formula	space group	case	functional	remark	result
Zn6SSe5	R3, No. 146	-	optB88-vdW	-	ΔEf -0.74 eV per atom
Ge4S5Te2Se	-	sheet	HSE03	-	calculated energy band gap 0.00 eV
In4Al2P3As3	Pmm2, No. 25	-	PBEsol	-	maximum distance from P to its first-shell neighbors 2.553 Å
NaNiPO4	Pnma	-	PBE+U	-	ΔEf -2.33 eV per atom
Hf5SiN8	I-4, No. 82	-	PBE	-	a 7.435 Å; lattice parameter c 6.652 Å; D_calc 9.326 g cm⁻³; mean distance to the closest neighbouring atom 1.931 Å
Sn2GeSiO8	I-4	+1.6% biaxial strain in the (110) plane, other dimensions held	revTPSS	-	effective mass of electrons 0.19 mₑ
GeBi2SeTe3	Imm2	-	PBEsol	-	volume 31.8 Å^3/atom
BaSr2Sn3O9	P4/mmm, No. 123	+1.5% (001) biaxial strain	PBEsol	doubtful	harmonic mean of the directional hole effective masses 1.077 mₑ
Sn2InTaO6	P4/mmm, No. 123	-	mBJ	-	effective mass of electrons 0.32 mₑ
VHfTaS6	P3m1, No. 156	same cell size and shape as VHfTaSe6	PBE+D3(BJ)	-	mean distance to the closest neighbouring atom 2.484 Å; average S-site bond length (3 nearest neighbors) 2.485 Å
VTa2NbC4	Pmm2	-	PBEsol	-	volume 10.5 Å^3/atom
NbWS2Te2	-	sheet, +0.5% biaxial strain in its plane	MS2	-	calculated energy band gap 0.00 eV
delafossite LuAgO2	-	-	MS2	-	calculated minimum vertical band gap 2.951 eV
RuCoIrSi6	I4mm, No. 107	-	PBEsol	-	calculated energy band gap 0.00 eV
TaNb2Ru3	P4/mmm, No. 123	-2.4% (100) biaxial strain	PBE	-	lattice parameter c 10.01 Å; D_calc 11.80 g cm⁻³; mean distance to the closest neighbouring atom 2.713 Å; smallest first-neighbour distance of tantalum 2.690 Å; maximum distance from Ta to its first-shell neighbors 2.690 Å; ε⊥ (normal to the (100) plane) 2.998 %
MgZnSe2	Cm	-	r2SCAN	-	ΔEf -1.15 eV per atom
YScAl2N4	P2/m, No. 10	-	LDA	-	shear modulus (VRH average) 137.0 GPa; Hill Young's modulus EH 341.9 GPa
LaZn5	P6/mmm, No. 191	-1.6% (0001) biaxial strain	PBEsol	-	ε⊥ (normal to the (0001) plane) 1.139 %
GeBi2Sb2Te7	P-3m1, No. 164	-	rev-vdW-DF2	-	a 4.348 Å; lattice parameter c 23.78 Å; D_calc 6.940 g cm⁻³; mean distance to the closest neighbouring atom 3.055 Å; smallest first-neighbour distance of tellurium 3.010 Å; maximum distance from Te to its first-shell neighbors 3.267 Å
MoAl5	P6322	-	rSCAN	-	density of electronic states g(E) within roughly 0.4 eV on either side of the Fermi level 0.172 states/eV per atom
ordered CdS0.5Te0.5	R3m, No. 160	-	PBEsol	doubtful	shear modulus (VRH average) 14.28 GPa; Hill Young's modulus EH 39.01 GPa; stiffness matrix element C11 71.40 GPa; stiffness matrix element C12 38.73 GPa; stiffness matrix element C13 34.63 GPa; stiffness matrix element C33 79.51 GPa
In2PI	R3m, No. 160	-	rev-vdW-DF2	doubtful	effective mass of electrons 0.41 mₑ
Pt3Zn3Sn2	Pmm2, No. 25	+2% (010) biaxial strain	PET-MAD-S 1.6 (machine-learned potential)	-	energy relative to the unstrained structure 5.092 meV atom⁻¹; mean biaxial stress (tension positive) 2.433 GPa
ordered Sc0.75Ga0.25N	R-3m, No. 166	-	PBE0	-	calculated energy band gap 2.28 eV